Calculated properties

According to PBEsol, the (100) face of Co2NiSi6 in I4/mmm (5.6 Å film) has an electronic DOS in a window of about ±0.2 eV centered on the Fermi energy of 0.507 states/eV per atom. According to PBE, Sn4SeS3 in Pm-3m has an E_form of -0.4 eV/atom. According to RPBE, the (111) face of antifluorite diberyllium boride (15.8 Å film) has an electronic DOS in a window of about ±0.2 eV centered on the Fermi energy of 0.306 states/eV per atom. At the r2SCAN level, the (010) face of NiAuSn8 in C222 (22.8 Å film) shows an electron work function of 4.1 eV.